Simulation summary

formula  symmetry  functional  remark  heat of formation [eV per atom]
Zr3ScS4  Pm-3m  GGA-PBEsol  -  -1.67
Ca4Hf3O10  I4/mmm  GGA-PBEsol  -  -3.31
ScHf2Fe9  R-3m  GGA-PBEsol  -  -0.24
Sn4Ge2STe5  P3m1  r²SCAN  -  -0.19
CsYS2  R-3m  WC  doubtful: it includes the strain energy of another functional's geometry  -2.08
Ni2GaS4  Fd-3m  r²SCAN  -  -0.50
Pt4SSe6Te  P3m1  r2SCAN+SOC  doubtful: it includes the strain energy of another functional's geometry  -0.41
CoPtNi2Ge2  P4mm  RPA@r2SCAN  doubtful: a missing or small moment may come from starting with too little spin, or none  -0.22